DFT results

Formula  Space group  Functional  Calculated band gap E<sub>g</sub> [eV]
Ca<sub>2</sub>MgHgS<sub>4</sub>  I-42m, tetragonal  GW (G0W0@HSE06)  3.82